DFT results

tetragonal hafnium germanate (HfGeO4) in No. 88, biaxially strained by -1.2% in the (110) plane | r²SCAN | onset energy of strong light absorption (abs. coeff. 10/μm) 5.409 eV | power reflection coefficient at 589 nm 12.42 % | index of refraction n for 589 nm light 2.089 | extinction coefficient at 589 nm 0.000 | index of refraction n for 193 nm light 2.621 | extinction coefficient at 193 nm 0.345
Al6TeSe2S3 in P3m1 | r²SCAN+D3(BJ) | onset energy of strong light absorption (abs. coeff. 10/μm) 2.960 eV | power reflection coefficient at 589 nm 22.48 % | index of refraction n for 589 nm light 2.803 | extinction coefficient at 589 nm 0.001 | index of refraction n for 193 nm light 2.216 | extinction coefficient at 193 nm 2.348
tetragonal strontium aluminum tantalate (Sr2AlTaO6) in No. 123, P4/mmm configuration, 33% heteroatomic pairs | GGA-PBEsol | onset energy of strong light absorption (abs. coeff. 10/μm) 3.548 eV | power reflection coefficient at 589 nm 15.36 % | index of refraction n for 589 nm light 2.289 | extinction coefficient at 589 nm 0.000 | index of refraction n for 193 nm light 2.128 | extinction coefficient at 193 nm 0.672
orthorhombic YMoN3 in No. 40 | HSE | onset energy of strong light absorption (abs. coeff. 10/μm) 2.894 eV | power reflection coefficient at 589 nm 24.79 % | index of refraction n for 589 nm light 2.983 | extinction coefficient at 589 nm 0.000 | index of refraction n for 193 nm light 2.438 | extinction coefficient at 193 nm 1.742
tetragonal HfZrGe2O8 in No. 111 | r²SCAN | onset energy of strong light absorption (abs. coeff. 10/μm) 4.210 eV | power reflection coefficient at 589 nm 16.84 % | extinction coefficient at 589 nm 0.124 | index of refraction n for 193 nm light 2.513 | extinction coefficient at 193 nm 0.615
orthorhombic InWN3 in No. 26, biaxially strained by +2% in the (001) plane | GGA-PBEsol | onset energy of strong light absorption (abs. coeff. 10/μm) 1.810 eV | power reflection coefficient at 589 nm 44.59 % | index of refraction n for 589 nm light 4.772 | extinction coefficient at 589 nm 1.065 | index of refraction n for 193 nm light 1.990 | extinction coefficient at 193 nm 1.903
trigonal KMgBiCl6 in No. 149, under an applied pressure of 3 GPa | GGA-PBEsol | onset energy of strong light absorption (abs. coeff. 10/μm) 4.003 eV | power reflection coefficient at 589 nm 12.84 % | index of refraction n for 589 nm light 2.117 | extinction coefficient at 589 nm 0.000 | index of refraction n for 193 nm light 1.415 | extinction coefficient at 193 nm 0.728
orthorhombic Mg2Cd2ZnSe5 in No. 44 | r²SCAN | onset energy of strong light absorption (abs. coeff. 10/μm) 3.279 eV | power reflection coefficient at 589 nm 20.34 % | index of refraction n for 589 nm light 2.642 | extinction coefficient at 589 nm 0.053 | index of refraction n for 193 nm light 2.103 | extinction coefficient at 193 nm 1.709
hexagonal lead telluride (PbTe) in No. 194, uniaxial strain ε = +2% along [0001] | PBEsol0 | onset energy of strong light absorption (abs. coeff. 10/μm) 2.259 eV | power reflection coefficient at 589 nm 47.00 % | index of refraction n for 589 nm light 5.357 | extinction coefficient at 589 nm 0.149 | index of refraction n for 193 nm light 0.660 | extinction coefficient at 193 nm 2.208 [experimental value: unstrained PbTe (Fm-3m): refractive index = 5.73 (extrapolated to infinite wavelength)]
Ba2HfGeO6 in P4/mmm | MS1 | onset energy of strong light absorption (abs. coeff. 10/μm) 4.433 eV | power reflection coefficient at 589 nm 13.80 % | index of refraction n for 589 nm light 2.182 | extinction coefficient at 589 nm 0.000 | index of refraction n for 193 nm light 2.569 | extinction coefficient at 193 nm 1.054
monoclinic Sr2CuSb2O8 in No. 12, using the Sr2CuP2O8 cell parameters | r²SCAN | onset energy of strong light absorption (abs. coeff. 10/μm) 3.498 eV | power reflection coefficient at 589 nm 11.99 % | index of refraction n for 589 nm light 2.060 | extinction coefficient at 589 nm 0.004 | index of refraction n for 193 nm light 1.982 | extinction coefficient at 193 nm 0.290
tetragonal Al2GeS in No. 122, under an applied pressure of 2 GPa | mBJ | onset energy of strong light absorption (abs. coeff. 10/μm) 2.640 eV | power reflection coefficient at 589 nm 29.87 % | index of refraction n for 589 nm light 3.410 | extinction coefficient at 589 nm 0.019 | index of refraction n for 193 nm light 1.437 | extinction coefficient at 193 nm 2.074